Simulation summary

Compound & Symmetry & experiment & Functional & Remark & net spin moment [μ_B/atom] \\
\hline
Pr3Cu4Sn4 & Immm & - & DFT-r2SCAN & 4f moments left out & 0.0 \\
V$_2$AlC MAX phase & - & - & DFT-r2SCAN & - & 0.0 \\
MoAlGe & Cmcm, orthorhombic & - & DFT-r2SCAN & - & 0.0 \\
Ni3Sn2 & Pnma & - & DFT-HSE06 & - & 0.2 \\
Sc$_2$O$_2$S & P2$_1$/m, monoclinic & - & DFT-r2SCAN & - & 0.0 \\
Ni$_2$Ir$_3$Pt$_3$ & P4/nmm, tetragonal & - & DFT-r2SCAN & the magnetic order is undecided & 0.3 \\
CuInI2 & I-42d & - & HSE06+D3 & - & 0.0 \\
Zr$_3$NiP$_2$ & Pnma, orthorhombic & - & DFT-r2SCAN & - & 0.0 \\
LiTa$_3$C$_2$S$_2$ & R-3m, rhombohedral & - & DFT-r2SCAN & - & 0.0 \\
Mn$_2$Ni$_4$GaSn & P4/mmm, tetragonal & - & DFT-r2SCAN & - & 1.2 \\
Cs$_2$TiS$_3$ & Cmcm, orthorhombic & - & r2SCAN+rVV10 & - & 0.0 \\
Ta$_3$Co$_4$Be$_8$ & Fm-3m, cubic & - & DFT-r2SCAN & - & 0.0 \\
AcOCl & P4/nmm, tetragonal & - & DFT-r2SCAN & - & 0.0 \\
Al2Th4N3 & P-3m1 & - & DFT-PBEsol & - & 0.0 \\
InGa$_2$O$_4$F & R3m, rhombohedral & - & r2SCAN+rVV10 & - & 0.0 \\
ZnIn$_2$GeN$_4$ & Pc, monoclinic & - & DFT-r2SCAN & - & 0.0 \\
B2 NiAl & - & - & DFT-r2SCAN & - & 0.0 \\
Co$_2$NbAl & Cmcm, orthorhombic & Co2NbAl (L2_1, Fm-3m): saturation moment per atom 0.338 μB & DFT-r2SCAN & - & 0.5 \\
K$_2$FeAlO$_4$ & C222$_1$, orthorhombic & - & r2SCAN+U & - & 0.0 \\
MnPd$_{15}$Se$_{31}$I & P1, triclinic & - & r2SCAN+rVV10 & the magnetic order is undecided & 0.1 \\
TaMo3Se2S6 & Pmm2 & - & r2SCAN+rVV10 & - & 0.0 \\
Ti$_{19}$V$_4$O$_{48}$ & C2/m, monoclinic & - & r2SCAN+U & - & 0.0 \\
K$_8$Na$_7$MoC$_{16}$ & Pm, monoclinic & - & DFT-r2SCAN & the magnetic order is undecided & 0.0 \\
chalcopyrite CuGaS$_2$ & - & - & DFT-r2SCAN & - & 0.0 \\
LiZnBeAlS4 & I-4 & - & DFT-r2SCAN & - & 0.0 \\
WMoNi$_2$P$_4$ & P-6m2, hexagonal & - & DFT-r2SCAN & - & 0.0 \\
Ca2NiSi2 & C2/m & - & DFT-r2SCAN & - & 0.0 \\
BiSe & I4/mmm, tetragonal & - & vdW-DF3-opt2 & - & 0.0 \\
AgMg$_2$AlTe$_4$ & I-4, tetragonal & - & DFT-r2SCAN & - & 0.0 \\
GeTeSe & Pna21 & - & r2SCAN+rVV10 & - & 0.0 \\
Zn$_5$Al$_{18}$O$_{32}$ & P-42m, tetragonal & - & DFT-HSE06 & - & 0.0 \\
KSc$_2$Os & P4/nmm, tetragonal & - & DFT-r2SCAN & - & 0.0 \\